Task: estimate the PBEsol result for the Σ53 (950)[001] symmetric tilt grain boundary in fcc Cu (remark: not checked against measurements).
Answer: work of separation 3.00 J/m²

Task: estimate the r2SCAN+rVV10 result for the reaction Sc* + AlCl3(g) → [1 Al in Sc's place]* + ScCl3(g) at a top Sc atom (originally bonded to 5 O) on pristine bixbyite Sc$_{2}$O$_{3}$(111) surface (cell area 1.67 nm²) (remark: not checked against measurements).
Answer: reaction energy of the conversion 0.59 eV

Q: What does LAK on r2SCAN geometries give for a Zn atom (neighbours O at 1.94, 1.95, 1.97 and 2.05 Å; nearest metal Ga at 3.07 Å; 2.74 Å from the defect) at interstitial H (charge 0; as H on metal; nearest metals Zn at 1.8 Å, Zn at 2.7 Å, Ga at 3.0 Å, Ga at 3.3 Å and Ga at 3.3 Å) in InGaZnO$_{4}$ (amorphous) (remark: a learned potential made the glass; this form is never the stable one in HSE06)?
A: The net s spin on the atom (in its PAW sphere) is -0.001 electrons, the net p spin on the atom (in its PAW sphere) is -0.002 electrons and the net d spin on the atom (in its PAW sphere) is 0.001 electrons.

Task: estimate the RPBE result for H solute at the Σ11 (113)/[1$\bar{1}$0] symmetrical tilt grain boundary of bcc Mo (one solute per 0.99 nm² of boundary area) (remark: the same calculation in r2SCAN missed its lab check).
Answer: segregation energy from an interstitial site in bulk Mo (negative if bound) (most stable site) -0.87 eV

Task: estimate the r2SCAN+rVV10 result for the band of the antisymmetric C-H stretch of CH3 bonded to Si (4 modes per cell) at the reacting site after the step O-H* + SiMe3Cl → O-SiMe2Cl* + CH4 on amorphous SiO2 with 4.1 OH per nm² (1.5 nm² cell) (remark: such values missed their lab check in r2SCAN+rVV10; one small patch, and a learned potential made the glass; the product may have lower forms).
Answer: harmonic wavenumber (intensity-weighted mean) 3112 cm-1, anharmonic wavenumber (Morse estimate) 2987 cm-1 and harmonic wavenumber with D in place of H 2302 cm-1

Task: estimate the transition-state theory with Eckart tunneling on r2SCAN-D4//ωB97X-D3(BJ) result for the gas-phase abstraction Ir(MeCp)(cod) + CH3 → Ir(cyclo[CH2CH2CHCHCH2CHCHCH])(MeCp) + CH4 (cod: 1,5-cyclooctadiene) (remark: not checked against measurements).
Answer: log10 of the rate constant in cm³ molecule⁻¹ s⁻¹ (100 °C, high-pressure limit) -15.4, log10 of the rate constant in cm³ molecule⁻¹ s⁻¹ (200 °C, high-pressure limit) -15.0, log10 of the rate constant in cm³ molecule⁻¹ s⁻¹ (300 °C, high-pressure limit) -14.7 and log10 of the rate constant in cm³ molecule⁻¹ s⁻¹ (400 °C, high-pressure limit) -14.4

Task: estimate the ωB97M-V//ωB97X-D3(BJ) result for the gas-phase dissociation V(O)H → VO + H (remark: not checked against measurements).
Answer: bond dissociation energy at 0 K 2.60 eV

Q: What does HSE06 on r2SCAN geometries give for a Zn atom (neighbours O at 1.95, 2.07, 2.28 and 2.48 Å; H at 1.59 Å; nearest metal Zn at 3.13 Å; 1.59 Å from the defect) at interstitial H (charge -1; as H on metal; nearest metals Zn at 1.6 Å, Ga at 2.6 Å, Zn at 2.6 Å, Zn at 3.0 Å and Ga at 3.1 Å) in amorphous Ga-Zn oxide (Ga:Zn = 1:1) (remark: such values missed their lab check; a learned potential made the glass; usually not the lowest form at this charge)?
A: The quadrupole coupling C_Q of ⁶⁷Zn is 25.4 MHz and the field-gradient asymmetry η is 0.77.